formula; symmetry; theory; reflectance at 450 nm [%]; reflectance at 550 nm [%]; reflectance at 633 nm [%]; reflectance at 650 nm [%]
monoclinic CuAg8In2; C2/m; r²SCAN; 67; 75; 79; 81